Compound; Space group; Case; Theory; Remark; Result
Mn2CoIn; F-43m; -; SOGGA; doubtful; "near-Fermi-level density of states (DOS, window half-width ≈ 0.2 eV) 0.534 states/eV per atom; average electron speed at the Fermi level 1.753 10⁵ m/s; spin polarization near the Fermi level 18.77 %; maximum site-projected spin moment 3.070 μB"
TaPt2Se3Te3; P3m1; -; LDA; -; near-Fermi-level density of states (DOS, window half-width ≈ 0.2 eV) 0.468 states/eV per atom
Nb5Ni; Cmmm; uniaxially strained by -2% along [001]; r2SCAN; -; "near-Fermi-level density of states (DOS, window half-width ≈ 0.2 eV) 0.961 states/eV per atom; elastic strain energy 4.020 meV/atom; uniaxial stress (tension positive) -3.613 GPa"
Ba3Ga2Ge2; Immm; -; AM05; -; near-Fermi-level density of states (DOS, window half-width ≈ 0.2 eV) 0.416 states/eV per atom
InCo2AsP; Fmm2; -; LDA; -; near-Fermi-level density of states (DOS, window half-width ≈ 0.2 eV) 0.667 states/eV per atom
V2MoSi2; P4/mbm; using the Ta2MoSi2 cell parameters; BEEF-vdW; -; near-Fermi-level density of states (DOS, window half-width ≈ 0.2 eV) 0.983 states/eV per atom
Ti5Cr; Cmmm; -; EV93; -; near-Fermi-level density of states (DOS, window half-width ≈ 0.2 eV) 1.227 states/eV per atom
Ti3Co2RuSi3; Cm; -; PBEsol; -; near-Fermi-level density of states (DOS, window half-width ≈ 0.2 eV) 0.712 states/eV per atom
MnP-type nickel monosilicide; -; [001], [100] shear strain component = +1.8%; WC; -; near-Fermi-level density of states (DOS, window half-width ≈ 0.2 eV) 0.278 states/eV per atom
Cr3C2; Cmcm; +3% biaxial strain in the (001) plane, other dimensions held; HSE06; -; "near-Fermi-level density of states (DOS, window half-width ≈ 0.2 eV) 0.446 states/eV per atom; elastic strain energy 36.71 meV/atom; avg. in-plane stress (+ = tension) 21.04 GPa"
IrCo2CuAl4; R-3m; -; LAK; -; near-Fermi-level density of states (DOS, window half-width ≈ 0.2 eV) 0.657 states/eV per atom
strontium subnitride (Sr2N); R-3m; -; LDA; -; "near-Fermi-level density of states (DOS, window half-width ≈ 0.2 eV) 0.335 states/eV per atom; average electron speed at the Fermi level 4.516 10⁵ m/s"
PS2; P-3m1; using the AsS2 cell parameters; rev-vdW-DF2; -; "near-Fermi-level density of states (DOS, window half-width ≈ 0.2 eV) 0.488 states/eV per atom; average electron speed at the Fermi level 5.054 10⁵ m/s; isotropic shear modulus μ (Hill approximation) 15.74 GPa; polycrystalline Young's modulus (Hill) 38.24 GPa; stiffness matrix element C11 87.82 GPa; stiffness matrix element C12 36.42 GPa"
MnRuRhGe; F-43m; (001) plane strained biaxially by -3%; LDA; -; "near-Fermi-level density of states (DOS, window half-width ≈ 0.2 eV) 0.755 states/eV per atom; average electron speed at the Fermi level 2.189 10⁵ m/s; spin polarization near the Fermi level 54.42 %; maximum site-projected spin moment 3.058 μB; magnetocrystalline anisotropy energy (positive for an easy axis) 0.121 meV/atom; magnetocrystalline anisotropy energy density (positive for an easy axis) 1.524 MJ/m³"
RuSn8; P-62m; -; PBEsol; -; near-Fermi-level density of states (DOS, window half-width ≈ 0.2 eV) 0.545 states/eV per atom
Ru4PdGa5; P4/mmm; -; WC; -; near-Fermi-level density of states (DOS, window half-width ≈ 0.2 eV) 0.682 states/eV per atom
MgCdPt3Si; R3m; -; r2SCAN+D3(BJ); -; near-Fermi-level density of states (DOS, window half-width ≈ 0.2 eV) 0.198 states/eV per atom
Pt4NiHg; P4/mmm; -; r2SCAN; -; "near-Fermi-level density of states (DOS, window half-width ≈ 0.2 eV) 0.597 states/eV per atom; maximum site-projected spin moment 1.073 μB; local orbital moment on the most magnetic species 0.026 μB"
CoAg2Cu2; I4/mmm; -; LDA; -; "near-Fermi-level density of states (DOS, window half-width ≈ 0.2 eV) 0.788 states/eV per atom; spin polarization near the Fermi level -64.22 %; isotropic shear modulus μ (Hill approximation) 49.02 GPa; polycrystalline Young's modulus (Hill) 134.3 GPa; stiffness matrix element C11 250.6 GPa; stiffness matrix element C12 114.1 GPa"
Ta2WGe2; P4/mbm; +3% biaxial strain in (001), no Poisson relaxation; r2SCAN+SOC; -; "near-Fermi-level density of states (DOS, window half-width ≈ 0.2 eV) 0.543 states/eV per atom; elastic strain energy 42.00 meV/atom; avg. in-plane stress (+ = tension) 12.97 GPa"
MoRuCo; P6_3/mmc; -; vdW-DF2; -; near-Fermi-level density of states (DOS, window half-width ≈ 0.2 eV) 0.834 states/eV per atom
CdSn3S3Te; R3m; on the lattice of CdZn3S3Te; PBEsol; -; near-Fermi-level density of states (DOS, window half-width ≈ 0.2 eV) 0.536 states/eV per atom
Nb5CN4; R-3m; -; r2SCAN; -; near-Fermi-level density of states (DOS, window half-width ≈ 0.2 eV) 0.399 states/eV per atom
CdSiN2; P-6m2; using the ZnSiN2 cell parameters; LDA; -; "near-Fermi-level density of states (DOS, window half-width ≈ 0.2 eV) 0.341 states/eV per atom; average electron speed at the Fermi level 5.826 10⁵ m/s"